We ran r2SCAN + SOC on Co3PdN [Pm-3m] and found that its spin magnetization μ₀M is 1.21 T.
When cubic KMg4Mn6O15 [Im-3m] is calculated with r2SCAN + SOC, the spin magnetization μ₀M is 0.86 T.
We ran r2SCAN + SOC on Zr2Co6C [Fm-3m] and found that its spin magnetization μ₀M is 0.22 T.
When MoFe4Ru [F-43m] is calculated with r2SCAN + SOC, the spin magnetization μ₀M is 1.53 T.
We ran r2SCAN + SOC on TaFe5 [F-43m] and found that its spin magnetization μ₀M is 1.76 T.
We ran r2SCAN + SOC on cubic NiCo5Te8 [F-43m] and found that its spin magnetization μ₀M is 0.06 T.
We ran r2SCAN + SOC on cubic TiNi4Pt [F-43m] and found that its spin magnetization μ₀M is 0.20 T.
We ran r2SCAN + SOC on cubic CuNi2Se4 [Fd-3m] and found that its spin magnetization μ₀M is 0.10 T.